HSE06 ΔSCF predicts that a Si atom (bonded to 1 H at 1.46 Å and 3 O at 1.62 to 1.64 Å; 3.1 Å into the amorphous SiO2 from the interface) in a stack of SiO2 on (001)-oriented Si (remark: atoms' shifts narrowly missed their lab check; one small model of the interface; the frozen core made Si's shifts 12% too large in test molecules; includes this model's interface dipole) has a Si 2p chemical shift from the average binding energy in the bulk-like region of the elemental Si of 3.31 eV.